CaNi₁₂ [I4/mmm]; DFT-r2SCAN; elastic stiffness C11 298 GPa; elastic stiffness C12 70.3 GPa; elastic stiffness C13 109 GPa; elastic stiffness C33 302 GPa; elastic stiffness C44 70.9 GPa; elastic stiffness C66 58.4 GPa
Y₈C₄O₃ [C2/m]; DFT-r2SCAN; elastic stiffness C46 1.4 GPa
PdZn2 [C2/c]; DFT-r2SCAN; elastic stiffness C44 12.9 GPa; elastic stiffness C55 0.9 GPa; elastic stiffness C66 41.1 GPa; elastic stiffness C15 1.4 GPa; elastic stiffness C25 5.8 GPa; elastic stiffness C35 -4.4 GPa
BiRuO5 [P1]; r2SCAN+rVV10; elastic stiffness C11 88.0 GPa; elastic stiffness C12 42.3 GPa; elastic stiffness C13 12.9 GPa; elastic stiffness C22 79.5 GPa; elastic stiffness C23 13.9 GPa; elastic stiffness C33 29.3 GPa
BaSr₃O₄ [Cmmm]; DFT-r2SCAN; elastic stiffness C11 157 GPa; elastic stiffness C12 49.3 GPa; elastic stiffness C13 59.0 GPa; elastic stiffness C22 166 GPa; elastic stiffness C23 48.8 GPa; elastic stiffness C33 155 GPa
Ag₂Hg₂Te₃O₁₂ [P2₁/c]; DFT-r2SCAN; elastic stiffness C44 12.4 GPa; elastic stiffness C55 34.6 GPa; elastic stiffness C66 38.4 GPa; elastic stiffness C15 15.2 GPa; elastic stiffness C25 18.0 GPa; elastic stiffness C35 8.8 GPa
TiPd₃Al [Cmcm]; DFT-r2SCAN; elastic stiffness C44 74.2 GPa; elastic stiffness C55 5.4 GPa; elastic stiffness C66 71.3 GPa
Mg₅Au₄Zn₄ [I4/m]; DFT-r2SCAN; elastic stiffness C11 103 GPa; elastic stiffness C12 69.8 GPa; elastic stiffness C13 75.3 GPa; elastic stiffness C33 93.7 GPa; elastic stiffness C44 39.0 GPa; elastic stiffness C66 23.4 GPa
SrFe₂Ga₃ [Cmcm]; DFT-r2SCAN; elastic stiffness C44 60.3 GPa; elastic stiffness C55 40.3 GPa; elastic stiffness C66 33.0 GPa
MgZnS₂ [Pmc2₁]; DFT-r2SCAN; elastic stiffness C44 24.2 GPa; elastic stiffness C55 21.8 GPa; elastic stiffness C66 23.4 GPa
Am₂O₂I [C2/m]; DFT-r2SCAN; elastic stiffness C46 0.1 GPa
C7H10F6O3 [P21]; r2SCAN+rVV10; elastic stiffness C11 20.9 GPa; elastic stiffness C12 4.8 GPa; elastic stiffness C13 7.2 GPa; elastic stiffness C22 17.2 GPa; elastic stiffness C23 15.8 GPa; elastic stiffness C33 29.4 GPa